[r2SCAN+rVV10] clean InN(10-10), reaction Ga(CH3)3(g) → Ga(CH3)2* + CH3* (dissociative adsorption; Ga(CH3)2 goes to the N atom and CH3 to the In atom) at two bonded surface atoms (bare In and bare N), 1.61 nm² cell: product-state bond length of the newly formed Ga–N bond = 1.88 Å, product-state bond length of the newly formed C–In bond = 2.17 Å